compound & system & functional & remark & Ea (forward) [eV] & reaction energy, ΔE [eV] \\
\hline
•C≡C3 dangling-bond defect centered on a top-layer Si site near the SiO2/4H-SiC{0001} interface (model 4) & 0.9 Å into the 4H-SiC from interface 1, the Si face, (0001), of 4H-SiC against SiO2, total charge +1, reaction: C-H + H in a bond of the channel → bare C + H2 & HSE06 & one path at one site in one model; the bonds that change differ from those named; the reactants have a lower arrangement; this method missed its lab check & 1.76 & 0.92 \\